the gas-phase oxidative addition Ru(CO)3 + NH3 → RuH(NH2)(CO)3; transition-state theory with Eckart tunneling on PW6B95-D3(BJ)//ωB97X-D3(BJ) (remark: the same calculation in ωB97M-V missed its lab check on rates; overstated, as the saddle lies below the reactants; may be far slower at low pressure); log10 of the rate constant in cm³ molecule⁻¹ s⁻¹ (100 °C, high-pressure limit) -11.6; log10 of the rate constant in cm³ molecule⁻¹ s⁻¹ (200 °C, high-pressure limit) -12.1; log10 of the rate constant in cm³ molecule⁻¹ s⁻¹ (300 °C, high-pressure limit) -12.3; log10 of the rate constant in cm³ molecule⁻¹ s⁻¹ (400 °C, high-pressure limit) -12.5
the gas-phase ligand exchange BCl3 + Al(C2H5)3 → BCl2CH2CH3 + Al(C2H5)2Cl; transition-state theory with Eckart tunneling on ωB97M-V//ωB97X-D3(BJ) (remark: not checked against measurements; overstated, as the saddle lies below the reactants); log10 of the rate constant in cm³ molecule⁻¹ s⁻¹ (100 °C, high-pressure limit) -15.4; log10 of the rate constant in cm³ molecule⁻¹ s⁻¹ (200 °C, high-pressure limit) -15.3; log10 of the rate constant in cm³ molecule⁻¹ s⁻¹ (300 °C, high-pressure limit) -15.2; log10 of the rate constant in cm³ molecule⁻¹ s⁻¹ (400 °C, high-pressure limit) -15.2
gas-phase ligand exchange Pt(MeCp)(CH3)3 + BH3 → PtH(MeCp)(CH3)2 + BH2CH3; transition-state theory with Eckart tunneling on PW6B95-D3(BJ)//ωB97X-D3(BJ) (remark: not checked against measurements); log10 of the rate constant in cm³ molecule⁻¹ s⁻¹ (100 °C, high-pressure limit) -22.4; log10 of the rate constant in cm³ molecule⁻¹ s⁻¹ (200 °C, high-pressure limit) -20.6; log10 of the rate constant in cm³ molecule⁻¹ s⁻¹ (300 °C, high-pressure limit) -19.4; log10 of the rate constant in cm³ molecule⁻¹ s⁻¹ (400 °C, high-pressure limit) -18.6
the gas-phase reaction Si(OCH3)3(CH2CH2CH3) + SiH3OH → Si(OCH3)2(OSiH3)(CH2CH2CH3) + CH3OH, second reactant: a molecular model of a lone silanol, in its smallest model; surface modeled: silica; transition-state theory with Eckart tunneling on r2SCAN-D4//ωB97X-D3(BJ) (remark: not checked against measurements); log10 of the rate constant in cm³ molecule⁻¹ s⁻¹ (100 °C, high-pressure limit) -25.7; log10 of the rate constant in cm³ molecule⁻¹ s⁻¹ (200 °C, high-pressure limit) -23.7; log10 of the rate constant in cm³ molecule⁻¹ s⁻¹ (300 °C, high-pressure limit) -22.3; log10 of the rate constant in cm³ molecule⁻¹ s⁻¹ (400 °C, high-pressure limit) -21.3
gas-phase reaction CH3CH2SH + cyclo[NHSiH2NHSiH2] → CH3CH2SSiH2NHSiH2NH2, second reactant: a molecular model of a silazane ring of two Si; surface modeled: silicon nitride; transition-state theory with Eckart tunneling on CCSD(T)//ωB97X-D3(BJ) (remark: not checked against measurements; a structure keeps a stray imaginary mode); log10 of the rate constant in cm³ molecule⁻¹ s⁻¹ (100 °C, high-pressure limit) -28.5; log10 of the rate constant in cm³ molecule⁻¹ s⁻¹ (200 °C, high-pressure limit) -25.8; log10 of the rate constant in cm³ molecule⁻¹ s⁻¹ (300 °C, high-pressure limit) -24.0; log10 of the rate constant in cm³ molecule⁻¹ s⁻¹ (400 °C, high-pressure limit) -22.7
gas-phase reaction Hf(CH3)2Cp2 + HOSiH2OSiH2OH → Hf(OSiH2OSiH2OH)(CH3)2Cp + CpH, second reactant: a molecular model of a pair of neighbouring silanols; surface modeled: silica; transition-state theory with Eckart tunneling on PBE0-D3(BJ)//ωB97X-D3(BJ) (remark: not checked against measurements; a proton relay through the neighboring OH wasn't searched, and can be far lower; another of the model's groups binds in the highest saddle, which may lie too low; part of the path wasn't followed, so the barrier may be higher); log10 of the rate constant in cm³ molecule⁻¹ s⁻¹ (100 °C, high-pressure limit) -22.0; log10 of the rate constant in cm³ molecule⁻¹ s⁻¹ (200 °C, high-pressure limit) -21.0; log10 of the rate constant in cm³ molecule⁻¹ s⁻¹ (300 °C, high-pressure limit) -20.4; log10 of the rate constant in cm³ molecule⁻¹ s⁻¹ (400 °C, high-pressure limit) -19.8
gas-phase silylation reaction Co(CH2CHCH2)(CO)3 + SiH4 → Co(SiH3)(CO)3 + CH3CHCH2; transition-state theory with Eckart tunneling on PW6B95-D3(BJ)//ωB97X-D3(BJ) (remark: not checked against measurements; part of the path wasn't followed, so the barrier may be higher); log10 of the rate constant in cm³ molecule⁻¹ s⁻¹ (100 °C, high-pressure limit) -27.5; log10 of the rate constant in cm³ molecule⁻¹ s⁻¹ (200 °C, high-pressure limit) -24.4; log10 of the rate constant in cm³ molecule⁻¹ s⁻¹ (300 °C, high-pressure limit) -22.4; log10 of the rate constant in cm³ molecule⁻¹ s⁻¹ (400 °C, high-pressure limit) -20.9
the gas-phase insertion SiCl(CH3)3 + SiCl2 → CH3Si(CH3)2SiCl3; transition-state theory with Eckart tunneling on ωB97M-V//ωB97X-D3(BJ) (remark: this method missed its lab check on rates; may be far slower at low pressure); log10 of the rate constant in cm³ molecule⁻¹ s⁻¹ (100 °C, high-pressure limit) -23.1; log10 of the rate constant in cm³ molecule⁻¹ s⁻¹ (200 °C, high-pressure limit) -21.4; log10 of the rate constant in cm³ molecule⁻¹ s⁻¹ (300 °C, high-pressure limit) -20.3; log10 of the rate constant in cm³ molecule⁻¹ s⁻¹ (400 °C, high-pressure limit) -19.5
gas-phase abstraction pathway from BCl3 + CH3 to BCl2 + CH3Cl; transition-state theory with Eckart tunneling on CCSD(T)//ωB97X-D3(BJ) (remark: this method's rates of abstraction were about tenfold off measurements); log10 of the rate constant in cm³ molecule⁻¹ s⁻¹ (100 °C, high-pressure limit) -34.2; log10 of the rate constant in cm³ molecule⁻¹ s⁻¹ (200 °C, high-pressure limit) -29.6; log10 of the rate constant in cm³ molecule⁻¹ s⁻¹ (300 °C, high-pressure limit) -26.6; log10 of the rate constant in cm³ molecule⁻¹ s⁻¹ (400 °C, high-pressure limit) -24.5
ligand redistribution Ta(CH3)3Cl2(g) + Si2H6(g) → TaH(CH3)2Cl2(g) + CH3SiH2SiH3(g); transition-state theory with Eckart tunneling on PBE0-D3(BJ)//ωB97X-D3(BJ) (remark: not checked against measurements); log10 of the rate constant in cm³ molecule⁻¹ s⁻¹ (100 °C, high-pressure limit) -30.1; log10 of the rate constant in cm³ molecule⁻¹ s⁻¹ (200 °C, high-pressure limit) -26.9; log10 of the rate constant in cm³ molecule⁻¹ s⁻¹ (300 °C, high-pressure limit) -24.8; log10 of the rate constant in cm³ molecule⁻¹ s⁻¹ (400 °C, high-pressure limit) -23.3
the gas-phase reaction TiCl4 + C6H5OH → Ti(OC6H5)Cl3 + HCl, second reactant: a molecular model of a phenolic hydroxyl; surface modeled: an oxidised carbon mask, or a resist; transition-state theory with Eckart tunneling on PW6B95-D3(BJ)//ωB97X-D3(BJ) (remark: not checked against measurements); log10 of the rate constant in cm³ molecule⁻¹ s⁻¹ (100 °C, high-pressure limit) -19.4; log10 of the rate constant in cm³ molecule⁻¹ s⁻¹ (200 °C, high-pressure limit) -18.4; log10 of the rate constant in cm³ molecule⁻¹ s⁻¹ (300 °C, high-pressure limit) -17.8; log10 of the rate constant in cm³ molecule⁻¹ s⁻¹ (400 °C, high-pressure limit) -17.3
gas-phase abstraction from AlH(CH3)2 by atomic chlorine to form AlH(CH2)(CH3) and HCl; transition-state theory with Eckart tunneling on CCSD(T)//ωB97X-D3(BJ) (remark: this method's rates of abstraction were about tenfold off measurements; in ωB97M-V at 300 °C it's limited by collisions, so only an upper bound; overstated, as the saddle lies below the reactants; the pair may be trapped as a complex); log10 of the rate constant in cm³ molecule⁻¹ s⁻¹ (100 °C, high-pressure limit) -9.3; log10 of the rate constant in cm³ molecule⁻¹ s⁻¹ (200 °C, high-pressure limit) -9.3; log10 of the rate constant in cm³ molecule⁻¹ s⁻¹ (300 °C, high-pressure limit) -9.4; log10 of the rate constant in cm³ molecule⁻¹ s⁻¹ (400 °C, high-pressure limit) -9.5